Computed values

| Formula | Symmetry | System | Theory | Remark | Result | measured |
|---|---|---|---|---|---|---|
| CdZn3F8 | C2/m | - | PET-MAD-S 1.6 (machine-learned potential) | without LO-TO splitting | highest Γ-point phonon frequency 510 cm⁻¹ | - |
| SiO2 | P6222 | - | optB88-vdW | - | calculated E_gap 6.18 eV | SiO2 (phase not stated): band gap = 8.8 eV (approximate value) |
| K3BaSe2I | #123 | - | PET-OMat-S (machine-learned potential) | - | softest optical mode frequency at q = 0 (negative if unstable) -28.81 cm⁻¹ | - |
| antiperovskite Co3SnC | Pm-3m | spins ferromagnetic | WC | - | net spin moment 0.29 μ_B/atom | - |
| Lu2PN | P4/mmm | - | GGA-PBE | - | bulk modulus K 111 GPa | - |
| ordered Ba0.5Sr0.5GeO3 | #123 | - | WC | doubtful | mean density of states in a window of roughly ±0.2 eV centred on E_F 0.047 states/eV per atom | - |
| ordered FeGe1.5Si0.5 | #42 | - | GGA-PBEsol | - | calculated E_gap 0.00 eV | - |
| KLiNb2O6 | R3 | -3% biaxial strain in the (0001) plane | HSE06@PBE | - | calculated E_gap 6.02 eV | - |
| TaNb2MoCo8 | #156 | - | SevenNet-0 (machine-learned potential) | - | single-crystal elastic constant C44 38.33 GPa | - |
| ordered MgS0.4Se0.4Te0.2 | #107 | - | GGA-PBEsol | - | cell volume per atom 20.4 A^3/atom | - |
| ZrCuPb2 | P4/nmm | - | GGA-PBE | - | mean density of states in a window of roughly ±0.2 eV centred on E_F 0.499 states/eV per atom | - |
| Cu2HOI | #62 | pressurized to 4 GPa | GGA-PBEsol | - | cell volume per atom 15.2 A^3/atom | - |